Crystal  Space group  Theory  Remark  Magnetic moment [μB/atom]
HgPb₇  #225  r²SCAN+rVV10  -  0.00
Mg₈Hg₈Zn₁₆SeS₃₁  #8  r²SCANh  -  0.00
SrCaSn  #62  r2SCAN  -  0.00
AcPd₂Al₅  #71  r2SCAN  -  0.00
Cu₇AuP₈N₁₆  #82  B3LYP  -  0.00
SrGa2O(BO3)2  Cm  r2SCAN  -  0.00
LaTb₁₈Os₃₅Si₃₆  #5  r2SCAN  4f moments left out  0.00
LiFe₂P₂  #139  r2SCAN  -  0.35
Cu₂CdIn₂Se₅  #8  r2SCAN  -  0.00
Ni₁₂Pt₂Si₇  #174  PBEsol  -  0.00
Sr3Cu2Fe2O5Se2  I4/mmm  r2SCAN  -  0.00
NaCo3O6  C2  r²SCAN+U  -  0.00
columbite-type magnesium metavanadate  #60  HSE06  -  0.00
CeNi₂Si₃  #139  PBEsol  -  0.00
ordered Hf₀.₇₅Zr₀.₂₅N  #65  r2SCAN  -  0.00
RuAl₃  #136  r²SCAN+rVV10  -  0.00
C15 ScIr2  Fd-3m  r2SCAN  -  0.00
Nb₆AlSn  #200  r2SCAN  the magnetic order is undecided  0.16
Pt₂MnAl  #139  r2SCAN  the magnetic order is undecided  0.00
TlY₇Ta₂₄N₄₈  #8  r²SCANh  -  0.00
Ba₄HfSb₄  #218  r²SCAN+rVV10  -  0.00
Sc₂₄Al₄₀O₉₅S  #1  r2SCAN  -  0.00
LaBiO3  R3c  B3LYP  -  0.00
nickel orthotitanate  #65  r2SCAN  -  0.00